According to r2SCAN, with independent particles, CuSe in Cmcm, No. 63 (gap: HSE06, wavelength: 450, period: 100, width: 30, height: 150) has a film refractive index at 450 nm of 1.83 and a k (film, λ = 450 nm) of 1.21.
At the r2SCAN, with independent particles level, NbMoSe4 in P-6m2 (gap: HSE06, wavelength: 450, period: 100, width: 30, height: 150) shows a film refractive index at 450 nm of 3.76 and a k (film, λ = 450 nm) of 1.80.
According to r2SCAN+U, with independent particles, inverse spinel NiFe₂O₄ in Imma, No. 74 (gap: own, wavelength: 450, period: 100, width: 30, height: 150) has a film refractive index at 450 nm of 2.96 and a k (film, λ = 450 nm) of 0.31.